First-principles data

SrV2P2O8F2 (space group No. 1) / Boltzmann equation in r2SCAN+U (remark: without scattering by spins) / r2SCAN+U Boltzmann-transport phonon thermal conductivity anisotropy factor (highest/lowest direction) at T = 300 K 1.45 / smallest principal value of the lattice thermal conductivity tensor at 300 K from the Boltzmann transport equation with r²SCAN+U 2.38 W m⁻¹ K⁻¹ / average lattice thermal conductivity at 300 K (r2SCAN+U) 2.92 W m⁻¹ K⁻¹
Cr6O11 (space group P-1) / Boltzmann equation in r2SCAN+U (remark: without scattering by electrons or spins) / r2SCAN+U Boltzmann-transport phonon thermal conductivity anisotropy factor (highest/lowest direction) at T = 300 K 1.46 / smallest principal value of the lattice thermal conductivity tensor at 300 K from the Boltzmann transport equation with r²SCAN+U 16.79 W m⁻¹ K⁻¹ / κl,avg (300 K, phonon BTE, r2SCAN+U) 20.39 W m⁻¹ K⁻¹ / average κ_lat (r2SCAN+U, 300 K, grain size 50 nm) 8.6 W m⁻¹ K⁻¹